Calculated properties

According to TM, Ti3Ni2Al (space group P4/mmm) has a density of states within about 0.2 eV of the Fermi level of 1.100 states/eV per atom.
At the rSCAN level, Sr₂Pd₄As₃Pb (space group P4̄m2, tetragonal) (ε_biax = -1.5% in the (110) plane) shows a density of states within about 0.2 eV of the Fermi level of 0.525 states/eV per atom.
At the vdW-DF level, Cu₇Ni₃ (space group C2/m, monoclinic) shows a density of states within about 0.2 eV of the Fermi level of 0.573 states/eV per atom.
At the DFT (PBEsol) level, PbGe₃ (space group P4̄m2, tetragonal) (lattice parameters set to SnGe₃ values) shows a density of states within about 0.2 eV of the Fermi level of 0.094 states/eV per atom.
According to DFT (PBEsol), Al₂NiRu₄W (space group R3̄m, rhombohedral) (ε_biax = -2.4% in the (101̄0) plane) has a density of states within about 0.2 eV of the Fermi level of 0.687 states/eV per atom, an energy relative to the unstrained cell of 23.34 meV/atom and a mean in-plane stress, positive in tension of -12.05 GPa.
At the DFT-LDA level, InAu₃Ni (space group I4mm, tetragonal) (pressure: 10 GPa) shows a density of states within about 0.2 eV of the Fermi level of 0.509 states/eV per atom.
According to r2SCAN meta-GGA, Ga₃Mg (space group Pm3̄m, cubic) has a density of states within about 0.2 eV of the Fermi level of 0.327 states/eV per atom.
According to MS1, IrFe₄ (space group I4/m, tetragonal) has a density of states within about 0.2 eV of the Fermi level of 0.783 states/eV per atom, a spin polarisation near the Fermi level of 9.21 % and a largest spin moment on one atom of 2.543 μB.
At the HSE06 hybrid DFT level, WNbCr₂N₄ (space group P3m1, trigonal) (ε_biax = +1.6% in the (0001) plane) shows a density of states within about 0.2 eV of the Fermi level of 0.214 states/eV per atom.
At the DFT (PBEsol) level, Fe₈V (space group I4/mmm, tetragonal) (ε_biax = -1.5% in the (001) plane) (remark: doubtful) shows a density of states within about 0.2 eV of the Fermi level of 0.716 states/eV per atom, a spin polarisation near the Fermi level of 18.90 %, a largest spin moment on one atom of 2.141 μB, an energy relative to the unstrained cell of 4.789 meV/atom and a mean in-plane stress, positive in tension of -4.614 GPa.
According to DFT-LDA, AlFeCu₂O₄ (space group P3̄m1, trigonal) has a density of states within about 0.2 eV of the Fermi level of 0.462 states/eV per atom, a spin polarisation near the Fermi level of -93.91 % and a largest spin moment on one atom of 1.012 μB.
According to DFT (PBEsol), FeMn₃Ti₄ (space group P4/mmm, tetragonal) has a density of states within about 0.2 eV of the Fermi level of 0.903 states/eV per atom.
At the PBEsol+SOC level, Ga2NAs (space group R3m) (-0.8% biaxial strain in the (0001) plane) shows a density of states within about 0.2 eV of the Fermi level of 0.118 states/eV per atom.
According to DFT (PBEsol), MnW₂Ti (space group P4/nmm, tetragonal) (ε_biax = +1.2% in the (001) plane) has a density of states within about 0.2 eV of the Fermi level of 0.565 states/eV per atom, an energy relative to the unstrained cell of 5.725 meV/atom and a mean in-plane stress, positive in tension of 5.404 GPa.
According to r2SCAN meta-GGA, Nb₄C₃P (space group R3̄m, rhombohedral) has a density of states within about 0.2 eV of the Fermi level of 0.401 states/eV per atom, a shear modulus (Hill average) of 142.2 GPa, a Young's modulus (Hill average) of 360.8 GPa, an elastic constant C11 of 464.9 GPa, an elastic constant C12 of 135.7 GPa and an elastic constant C13 of 179.1 GPa.
At the r2SCAN+rVV10 level, Cr6RuPd (space group Pm-3) shows a density of states within about 0.2 eV of the Fermi level of 1.110 states/eV per atom.
At the vdW-DF-cx level, CuSrO₂ (space group Cmmm, orthorhombic) shows a density of states within about 0.2 eV of the Fermi level of 0.528 states/eV per atom.
At the HSE06 hybrid DFT level, ScPtCuTl (space group F-43m) shows a density of states within about 0.2 eV of the Fermi level of 0.395 states/eV per atom and a mean Fermi velocity of 7.335 10⁵ m/s.
At the N12 level, Cu₄PdSr (space group P6̄m2, hexagonal) (ε_biax = +1.5% in the (0001) plane) (remark: doubtful: the k-mesh, or the interpolation on it, may be too coarse) shows a density of states within about 0.2 eV of the Fermi level of 0.311 states/eV per atom.
At the DFT (PBEsol) level, Mo₄NbTi₃ (space group P4/mmm, tetragonal) shows a density of states within about 0.2 eV of the Fermi level of 1.355 states/eV per atom.
According to DFT (PBEsol), CrV2NbN4 (space group R3m) has a density of states within about 0.2 eV of the Fermi level of 0.714 states/eV per atom, a spin polarisation near the Fermi level of 1.04 % and a largest spin moment on one atom of 2.155 μB.
According to vdW-DF-C09, BaIr2Ga5 (space group Immm) (+3% shear strain between [001] and [100]) has a density of states within about 0.2 eV of the Fermi level of 0.418 states/eV per atom.
At the DFT (PBEsol) level, GaAl₂P₂As (space group I4mm, tetragonal) shows a density of states within about 0.2 eV of the Fermi level of 0.422 states/eV per atom.
According to r2SCAN+rVV10, L12 Rh₃V (+1.6% biaxial strain parallel to (001), zero out-of-plane strain) (remark: doubtful: the average over energy may be far from the value at the Fermi level itself, and can even change the other way) has a density of states within about 0.2 eV of the Fermi level of 0.577 states/eV per atom.